Calculated properties

[rev-vdW-DF2] atomic P on the Pt(111) surface, 2.1 P atoms/nm², most stable site: height of P above the clean surface's top atoms = 1.63 Å, distance from P to the nearest Pt = 2.27 Å, Bader charge of P = 0.49 e
[rev-vdW-DF2] Si-terminated CoSi2(111) with P at the transition state for inward diffusion, 2.0 P atoms/nm², between its most stable site on the surface and that up to 2.58 Å deep (remark: the saddle leads to a state with a displaced host atom): height of P above the clean surface's top atoms = -1.96 Å, distance from P to the nearest Si = 2.17 Å, distance from P to the nearest Co = 2.20 Å, Bader charge of P = -0.95 e
[rev-vdW-DF2] subsurface phosphorus occupying an interstitial position in W(100), 1.2 P atoms/nm², most stable site 2.15 to 4.3 Å deep (remark: metastable, as a structure with a displaced host atom lies over 1 eV lower): height of P above the clean surface's top atoms = -4.35 Å, distance from P to the nearest W = 2.18 Å, Bader charge of P = -1.02 e
[rev-vdW-DF2] atomic P on the Nb(110) surface, 1.6 P atoms/nm², most stable site: height of P above the clean surface's top atoms = 1.68 Å, distance from P to the nearest Nb = 2.43 Å, Bader charge of P = -1.00 e
[rev-vdW-DF2] the transition state for diffusion of P into the Si-terminated TaSi2(10-12) surface, 1.0 P atoms/nm², between its most stable site on the surface and that up to 2.15 Å deep: height of P above the clean surface's top atoms = -2.04 Å, distance from P to the nearest Si = 2.26 Å, distance from P to the nearest Ta = 2.35 Å, Bader charge of P = -1.22 e
[rev-vdW-DF2] P_Ru defect 4.4 Å below the Ru(10-11) surface: height of P above the clean surface's top atoms = -4.47 Å, displacement of P from the lattice site = 0.12 Å, distance from P to the nearest Ru = 2.60 Å, Bader charge of P = -0.25 e, largest displacement of a host atom = 0.03 Å